First-principles data

Compound	Space group	Case	Theory	Remark	Computed band gap E<sub>g</sub> [eV]	expt.
InTeBr	C2/m	at the lattice parameters of RhTeBr	TPSS	-	0.00	-
NbSnPtTe<sub>6</sub>	R3	biaxially strained by -2% in the (0001) plane	HSE06	-	0.00	-
CrFePt2	Pmm2	-	PBEsol+DMFT	not the ground state	0.00	-
CoSn<sub>8</sub>	P-62m	-	AM05	-	0.00	-
UNiAs<sub>2</sub>	P4/nmm	-	r2SCAN	not the ground state	0.00	-
MgAl<sub>10</sub>O<sub>16</sub>	R3m	-	evGW0@r2SCAN	-	7.91	-
BaTi<sub>4</sub>O<sub>9</sub>	Pmmn	-	HSE06	-	4.41	band gap = 3.7 eV
Mg3PtPd8	R-3m	-	HSE06	-	0.00	-
Cs<sub>2</sub>PdF<sub>3</sub>I	Amm2	-	r2SCAN	-	1.37	-
C<sub>31</sub>H<sub>19</sub>N<sub>3</sub>	Cc	4.5 GPa	RS-DDH	-	3.56	-
CdGa4P4Se	R3m	-	HSE06	-	2.18	-
Mn<sub>2</sub>V<sub>3</sub>AlS<sub>8</sub>	R-3m	at the lattice parameters of Mn<sub>2</sub>Cr<sub>3</sub>AlS<sub>8</sub>	HSE06	-	1.45	-
NaAlSe<sub>2</sub>	I4/mcm	-	HSE06	-	3.33	-
LiScSn<sub>2</sub>O<sub>6</sub>	R3	-	HSE06	-	4.40	-
Nb<sub>2</sub>MoNi	Fm-3m	-	SOGGA11	-	0.00	-
TiNb<sub>3</sub>CrN<sub>5</sub>	Imm2	-	HSE06	-	0.00	-
ScGa<sub>2</sub>Al<sub>4</sub>P<sub>7</sub>	Imm2	-	GW (G0W0@HSE06)	-	2.11	-
SrAuSn<sub>3</sub>	I4mm	-	HSE06	-	0.00	-
MoCo<sub>4</sub>Al<sub>5</sub>	P4/mmm	biaxially strained by +2.4% in the (001) plane	HSE03	-	0.00	-
RhPbS	P2<sub>1</sub>/c	-	r2SCAN	-	0.00	-
CuAlW<sub>2</sub>O<sub>8</sub>	P-3m1	-	AM05	-	1.84	-
Bi<sub>2</sub>Se<sub>3</sub>	P-42<sub>1</sub>c	-	PBEsol	-	0.55	Bi2Se3 (rhombohedral, R-3m): band gap = 0.3 eV (single crystal)
Re<sub>5</sub>Ni	P4/mmm	-	PBEsol+DMFT	-	0.00	-
PdNiSn<sub>2</sub>	P4mm	biaxially strained by +4.5% in the (001) plane	HSE06	-	0.00	-